Simulation summary

bare monoclinic HfO2(-111), surface Hf atom (bonded to 5 O, and to C of the adsorbate; 1.0 Å below the adsorbate-free surface's top heavy atom) beside reacted CF2 (split into CF (on Hf and O) and F (on Hf)), coverage 0.76 per nm² by HSE06 ΔSCF on r2SCAN+rVV10 geometries (remark: its lab check passed, but had no case like this; other products may be lower; less sure for a transition metal in a compound) → ΔBE(Hf 4f7/2) vs. the substrate peak -0.02 eV